Calculated properties

Nb$_2$RuCo$_3$ (No. 194) was studied in PBEsol+DMFT, where its largest paramagnetic-state d-shell local moment at long times equals 0.323 μB, its maximum equal-time d-shell moment equals 1.757 μB and its QP mass enhancement equals 1.416.